DFT results

compound & theory & remark & result \\
\hline
isolated Bi adatom at a close-packed step edge of Au(100) & transition-state theory on r2SCAN+rVV10 & this method missed its lab check on barriers & hopping rate per path for step descent at 25 °C 3.9e-07 s⁻¹; hopping rate per path for step descent at 100 °C 0.0022 s⁻¹; hopping rate per path for step descent at 250 °C 41 s⁻¹; hopping rate per path for step descent at 400 °C 9500 s⁻¹ \\
single In adatom at a type-A step edge (square microfacet) of Zn(0001) & transition-state theory on PBEsol with r2SCAN+rVV10's prefactor & the same calculation in r2SCAN+rVV10 missed its lab check on barriers & hopping rate per path for step descent at 25 °C 2e+09 s⁻¹; hopping rate per path for step descent at 100 °C 6.6e+09 s⁻¹; hopping rate per path for step descent at 250 °C 2.6e+10 s⁻¹ \\
single Ta adatom at a type-A step edge (square microfacet) of Rh(111) & transition-state theory on PBEsol & the same calculation in r2SCAN+rVV10 missed its lab check on barriers; the adatom is metastable, as it's lower once it enters or rearranges the surface & hopping rate per path for step descent at 25 °C 9e-11 s⁻¹; hopping rate per path for step descent at 100 °C 2.8e-06 s⁻¹; hopping rate per path for step descent at 250 °C 0.38 s⁻¹; hopping rate per path for step descent at 400 °C 260 s⁻¹ \\
a single Fe adatom at a close-packed step of Nb(110) & transition-state theory on PBEsol & the same calculation in r2SCAN+rVV10 missed its lab check on barriers; the adatom is metastable, as it's lower once it enters or rearranges the surface & hopping rate per path for step descent at 25 °C 7.8e-09 s⁻¹; hopping rate per path for step descent at 100 °C 0.00010 s⁻¹; hopping rate per path for step descent at 250 °C 5.3 s⁻¹; hopping rate per path for step descent at 400 °C 2200 s⁻¹ \\